DFT results

## HfTi₁₁N₁₆ (Pm, #6)
HISS+SOC results
theoretical bandgap energy: 1.51 eV

## Pt2Pd7 (P-62m), (10-10) surface, 13.1 Å film
r²SCAN results
electronic density of states near the Fermi level (within about 0.2 eV): 1.930 states/eV per atom

## NbPo2H (R3m), sheet, 2 layers
r2SCAN+rVV10+SOC results
electron affinity (EA): 3.55 eV

## HfZrZn4 (Immm), (100) surface, 6.4 Å film
r²SCAN results
average distance from each atom to its closest neighbor: 2.639 Å
film thickness measured between the outermost atomic centers: 4.452 Å
smallest interatomic separation: 2.517 Å

## GaSnBi, (110) film, about 12 Å thick, with Al for the outermost Ga
GGA-PBEsol results
workfunction: 4.09 eV

## (1 1 0)-oriented GaGe₂Bi surface (I-42d, #122), 4.2 Å thick film
HSE results
remark: doubtful: it includes the strain energy of another functional's geometry
surface energy per unit area: 0.62 J/m2

## Ca₃Ni₇Zn₂ (C2/m, #12), In at the Zn position (InZn), substituted fraction x = 1/6
optPBE-vdW results
electronic density of states near the Fermi level (within about 0.4 eV): 0.760 states/eV per atom

## Hf3ZrSe4H8 (R3m)
AM05 results
remark: doubtful: the gap is so narrow that the bands may be inverted
electron band mass: 0.29 mₑ

## (1 0 0)-oriented MgAg₂GeO₄ surface (I-4, #82), 7.5 Å thick film
r²SCAN results
ionization potential: 6.31 eV

## aluminium trichloride, Sn at the Al position (SnAl) in a sheet, substituted fraction x = 1/8
r²SCAN results
substitution energy: 3.43 eV

## Cs2BiF6 (P-3m1), neutral Cs vacancy, 27-atom cell
GGA-PBEsol results
remark: doubtful: the average over energy may be far from the value at the Fermi level itself, and can even change the other way
electronic density of states near the Fermi level (within about 0.4 eV): 0.315 states/eV per atom

## Ca₂IrSn₈ (P4/mmm, #123), Sr at the Ca position (SrCa), substituted fraction x = 1/8
optB88-vdW results
electronic density of states near the Fermi level (within about 0.4 eV): 0.404 states/eV per atom